Computed values

Ga<sub>2</sub>La<sub>2</sub>PbBaO<sub>8</sub>(111) surface (P2<sub>1</sub>) was studied in r2SCAN meta-GGA, where its surface energy equals 0.9 J/m².
IrBiTe<sub>6</sub>(11-20) surface (R-3) was studied in r2SCAN meta-GGA, where its surface energy equals 0.3 J/m².
The (010) surface of CdZnAs4 (F222) was studied in r2SCAN+rVV10, where its surface energy equals 0.7 J/m².
NiFe<sub>3</sub>(001) surface (P4/mmm) was studied in r2SCAN meta-GGA, where its surface energy equals 2.4 J/m².
The (100) surface of In5SnO8 (F-43m) was studied in r2SCAN+rVV10, where its surface energy equals 0.8 J/m².
Within r2SCAN meta-GGA, the (011) surface of Ag2InGaTe2Se2 (P1) is found to have a surface energy of 0.3 J/m².
Na<sub>2</sub>Ge<sub>3</sub>P<sub>3</sub>(20-1) surface (C2/m) was studied in r2SCAN meta-GGA, where its surface energy equals 0.4 J/m².
Within r2SCAN+rVV10, the (201) surface of TlHg2Cl5 (P21/m) is found to have a surface energy of 0.3 J/m².
Zn<sub>3</sub>MgN<sub>2</sub>I<sub>2</sub>(102) surface (Pbca) was studied in r2SCAN+rVV10, where its surface energy equals 0.7 J/m².
Al<sub>4</sub>CuSc(001) surface (P4/mmm) was studied in r2SCAN meta-GGA, where its surface energy equals 1.5 J/m².
Within GGA-PBEsol, Re<sub>2</sub>Ba<sub>2</sub>O<sub>9</sub>(211) surface (P4/nmm) (remark: perhaps lowered by a distortion) is found to have a surface energy of 0.4 J/m².
Within r2SCAN meta-GGA, the (113) surface of BaBi4Ti2Sn2O15 (Cmc21) is found to have a surface energy of 0.9 J/m².
PaPo<sub>2</sub>Te<sub>3</sub>(021) surface (Cmcm) was studied in r2SCAN+rVV10, where its surface energy equals 0.2 J/m².
Within r2SCAN meta-GGA, the (010) surface of TiNb (Cmmm) is found to have a surface energy of 2.0 J/m².
Within r2SCAN meta-GGA, Zr<sub>6</sub>N<sub>5</sub>(100) surface (I4/mmm) is found to have a surface energy of 1.6 J/m².
Within r2SCAN meta-GGA, the (111) surface of HfZrO (P21/c) is found to have a surface energy of 2.0 J/m².
Al<sub>3</sub>Zn(110) surface (Pm-3m) was studied in r2SCAN meta-GGA, where its surface energy equals 1.0 J/m².
Within r2SCAN+D4, YB(01-18) surface (R-3m) is found to have a surface energy of 1.3 J/m².
TiZr<sub>2</sub>GeO<sub>8</sub>(211) surface (I-42m) was studied in r2SCAN meta-GGA, where its surface energy equals 1.2 J/m².
InFe(101) surface (P4/mmm) was studied in r2SCAN meta-GGA, where its surface energy equals 0.7 J/m².
ScBiSe<sub>2</sub>(01-18) surface (R-3m) was studied in r2SCAN+rVV10 (remark: perhaps lowered by a distortion), where its surface energy equals 0.4 J/m².
Within r2SCAN meta-GGA, the (130) surface of LiSc2O3 (Immm) is found to have a surface energy of 1.1 J/m².
Within r2SCAN meta-GGA, RuThLaNaAsO<sub>2</sub>Te(001) surface (P4/nmm) is found to have a surface energy of 0.2 J/m².
Dy<sub>9</sub>S<sub>8</sub>F<sub>11</sub>(010) surface (C2/m) (another cut) was studied in r2SCAN+rVV10, where its surface energy equals 0.7 J/m².
ZnCu<sub>2</sub>Y(10-16) surface (P6<sub>3</sub>/mmc) was studied in r2SCAN meta-GGA, where its surface energy equals 1.4 J/m².
Within r2SCAN meta-GGA, Cu<sub>4</sub>Pd<sub>2</sub>Sr<sub>3</sub>As<sub>6</sub>(001) surface (I-4m2) is found to have a surface energy of 0.8 J/m².
Within r2SCAN meta-GGA, V<sub>2</sub>Ca<sub>3</sub>O<sub>8</sub>(310) surface (C2/m) is found to have a surface energy of 0.7 J/m².
Within r2SCAN meta-GGA, Zn<sub>4</sub>Pd<sub>3</sub>(001) surface (Immm) is found to have a surface energy of 1.1 J/m².
Within r2SCAN meta-GGA, W<sub>4</sub>Ta<sub>3</sub>B<sub>2</sub>(150) surface (Cmmm) is found to have a surface energy of 3.8 J/m².
Within r2SCAN meta-GGA, the (100) surface of AgP2 (P21/c) is found to have a surface energy of 0.4 J/m².
Within r2SCAN meta-GGA, NbAlO<sub>3</sub>(22-1) surface (P-1) is found to have a surface energy of 1.2 J/m².
Within r2SCAN meta-GGA, Al<sub>3</sub>Os<sub>2</sub>WGe<sub>2</sub>(111) surface (P4/mmm) is found to have a surface energy of 2.0 J/m².